Calculated properties

tetragonal PtSe (P42/m, no. 84) / r2SCAN meta-GGA / elastic stiffness C16 -16.6 GPa
rhombohedral SrCaAg4In2 (R-3m, no. 166) / r2SCAN meta-GGA / elastic stiffness C11 108 GPa / elastic stiffness C12 44.2 GPa / elastic stiffness C13 26.7 GPa / elastic stiffness C33 24.4 GPa / elastic stiffness C44 20.3 GPa / elastic stiffness C14 -9.5 GPa
CoGeS (P21) / r2SCAN meta-GGA / elastic stiffness C46 -23.1 GPa
triclinic Na6GaP3 (P-1, no. 2) / r2SCAN meta-GGA / elastic stiffness C11 57.6 GPa / elastic stiffness C12 19.0 GPa / elastic stiffness C13 10.6 GPa / elastic stiffness C22 65.5 GPa / elastic stiffness C23 11.9 GPa / elastic stiffness C33 52.2 GPa
orthorhombic Sr6Au2Ga (Fmmm, no. 69) / r²SCAN+rVV10 / elastic stiffness C11 47.7 GPa / elastic stiffness C12 12.9 GPa / elastic stiffness C13 20.6 GPa / elastic stiffness C22 37.2 GPa / elastic stiffness C23 12.6 GPa / elastic stiffness C33 47.7 GPa
orthorhombic MgCoGe2 (Cmcm, no. 63) / r2SCAN meta-GGA / elastic stiffness C11 170 GPa / elastic stiffness C12 59.5 GPa / elastic stiffness C13 99.1 GPa / elastic stiffness C22 184 GPa / elastic stiffness C23 50.5 GPa / elastic stiffness C33 179 GPa
monoclinic KCr5Se8 (C2/m, no. 12) / r2SCAN meta-GGA / elastic stiffness C46 7.9 GPa
monoclinic CoRhIr2 (C2/m, no. 12) / r2SCAN meta-GGA / elastic stiffness C46 35.9 GPa
monoclinic CH8BeF4LiNO (P21/c, no. 14) / r²SCAN+rVV10 / elastic stiffness C44 15.4 GPa / elastic stiffness C55 9.8 GPa / elastic stiffness C66 7.4 GPa / elastic stiffness C15 5.5 GPa / elastic stiffness C25 1.1 GPa / elastic stiffness C35 3.4 GPa
tetragonal AgGaSe2 (P-4m2, no. 115) / r²SCAN+rVV10 / elastic stiffness C11 94.7 GPa / elastic stiffness C12 30.3 GPa / elastic stiffness C13 53.0 GPa / elastic stiffness C33 90.2 GPa / elastic stiffness C44 18.4 GPa / elastic stiffness C66 7.9 GPa
tetragonal Sc2WSi2 (P4/mbm, no. 127) / r2SCAN meta-GGA / elastic stiffness C11 309 GPa / elastic stiffness C12 88.4 GPa / elastic stiffness C13 80.5 GPa / elastic stiffness C33 189 GPa / elastic stiffness C44 110 GPa / elastic stiffness C66 112 GPa
CuC6O6S2F4·6H2O (P-1) / r²SCAN+rVV10 / elastic stiffness C44 6.9 GPa / elastic stiffness C55 14.8 GPa / elastic stiffness C66 9.3 GPa / elastic stiffness C14 -6.9 GPa / elastic stiffness C15 7.3 GPa / elastic stiffness C16 -0.9 GPa